## rutile GeO2 in P42/mnm, As on Ge's site, charge +1, no free-carrier scattering, 1e20 defects/cm³
HSE06 (partly with r²SCAN force constants) + T-matrix and Boltzmann transport results
remark: the same calculation in r2SCAN missed its lab check on dopants that give free carriers; the defect's scattering is probably a little low; the change in the bonds probably reaches beyond the atoms calculated
average phonon-defect scattering rate at 1.5 THz due to force-constant changes only: 0.037 ns⁻¹
average phonon-defect scattering rate at 2 THz due to force-constant changes only: 0.12 ns⁻¹
average phonon-defect scattering rate at 3 THz due to force-constant changes only: 0.81 ns⁻¹
average phonon-defect scattering rate at 4 THz due to force-constant changes only: 3.6 ns⁻¹
average phonon-defect scattering rate at 6 THz due to force-constant changes only: 19 ns⁻¹
average phonon-defect scattering rate at 8 THz due to force-constant changes only: 26 ns⁻¹

## corundum (aluminum oxide), Hf_Al-C_Al complex, charge +2, C3 symmetry, local vibrational mode: the 2nd highest of 2, mostly of atoms other than the defect's C
HSE06 at r²SCAN's lattice results
remark: its lab check passed, but had no case like this
harmonic frequency: 1079 cm⁻¹

## SiC (silicon carbide) in P63mc, interstitial He at the triple Shockley stacking fault (5,3) on (0001), 4H polytype, Zhdanov numbers counted towards the Si face, charge 0
PBEsol on rescaled r²SCAN geometries (VASP) results
remark: not checked against measurements
minimum segregation energy over sites in or beside the fault (negative for attraction): -0.005 eV

## InGaZnO4 with an amorphous structure, O atom (bonded to 1 In, 1 Ga and 2 Zn; 3.85 Å from the defect) at an O vacancy holding two H (charge 0; as two H on metals; the missing O was bonded to 1 In and 2 Ga; nearest metals Ga at 2.0 Å, Ga at 2.0 Å, In at 2.4 Å, Zn at 2.9 Å and Zn at 3.0 Å)
r2SCAN results
remark: not checked against measurements; a learned potential made the glass; with the core hole its sign may differ
O 1s XPS binding energy shift (initial-state approximation) referenced to the mean of all O sites in the defect-free film: -0.01 eV
O 1s BE shift (initial state only, same atom, defective minus pristine): -0.18 eV

## 0.25 ML O(hcp)/Ru(0001)-(2×2), C atom (bonded to 2 H and 2 C; one of 4 alike) of intact adsorbed HexSH, coverage 0.99 per nm²
r²SCAN+rVV10 results
C-H bond distance: 1.10 Å
d(C–C): 1.52 Å
vertical distance above the highest heavy atom of the adsorbate-free surface: 2.7 Å

## the gas-phase dissociative ionization e⁻ + ReOCl3 → ReCl3 + O⁺ + 2 e⁻
PBE0-D3(BJ)//ωB97X-D3(BJ) results
remark: not checked against measurements
thermochemical threshold E_th(0 K): 20.00 eV

## substitutional nitrogen impurity (N_O) in an amorphous oxide of In and Zn in the atomic ratio 1:3, at an O site originally bonded to Zn at 1.98 Å, Zn at 2.03 Å, Zn at 2.04 Å, In at 2.06 Å
DD-PBE0 results
remark: a learned potential made the glass; not checked against measurements, and a related check on crystals missed; one site in one model
(−/+) thermodynamic transition level below the conduction band edge: 0.84 eV
(−/+) thermodynamic transition level above the valence band edge: 1.80 eV

## clean, distorted cubic TaN(100) surface, Cl atom (bonded to Ta of the surface; Cl-surface Ta 2.35 Å) of reacted Cl2 (split into 2 × Cl (on Ta)), coverage 0.65 per nm²
RPBE ΔSCF on r²SCAN+rVV10 geometries results
remark: its lab check passed, but had no case like this; the thin slab distorts; the surface is metastable, as it has a lower form; the slab is probably too thin, so it may be 0.4 eV off; other products may be lower
binding energy of the Cl 2p3/2 photoemission line (zero at the Fermi level, calibrated using one measured line): 199.06 eV

## the gas-phase dissociative electron attachment e⁻ + SnMe(OMe) → Sn(OMe)⁻ + CH3
PBE0-D3(BJ)//ωB97X-D3(BJ) results
remark: not checked against measurements
thermochemical threshold E_th(0 K): 1.42 eV

## reaction RhCp(CO)* → Rh(CO)* + (Cp)* on Al/Rh-terminated RhAl(110)
rev-vdW-DF2 results
breaking Rh-C bond distance at the TS: 3.12 Å
magnitude of the imaginary frequency at the transition state in the rigid-slab approximation: 84 cm⁻¹
net charge on the adsorbate at the saddle point (Bader partitioning): -1.30 e
ΔZPE‡ (forward): -0.08 eV

## Si–N scission reaction between F⁻ and a water-solvated silicon nitride cluster (Si(NH2)2F-NHSiH3), 1 further explicit water, etchant at 1 mol/L, associative path
DLPNO-CCSD(T)/CBS//B3LYP-D4 plus ωB97M-V/SMD solvation results
remark: this method missed its lab check; the change with temperature is unreliable; with so few waters the separated reactants lie too high, so the etchant seems too reactive; ωB97M-V's Si-N barriers are far below those from measured etch rates
per-bond log10 TST rate (rate in s⁻¹) for 1 M etchant at T = 80 °C: 0.0

## silicon-rich hydrogenated amorphous silicon nitride (SiN:H) with 13% H (modelled as Si52N56H16), reaction Si-N + H2O → Si-OH + H-N of one molecule with one Si-N bond, at one 1.71 Å bond picked as typical, with the attacked Si bonded to 4 N, and the leaving N to 3 Si at angles of 105° and 117° to the bond
PBE0-D3(BJ) on r²SCAN+rVV10 geometries results
remark: the glass is a bond-switching model
calculated Γ-point band gap of the cell before the molecule is introduced: 3.99 eV
calculated E_g (supercell, Γ, pre-reaction complex): 4.00 eV